[sX-LDA] NaAg3HfTe4 (No. 215): calculated minimum direct band gap = 2.645 eV
[r2SCAN] Pb2HgSTeSe (No. 8): cell volume per atom = 29.0 Å3/atom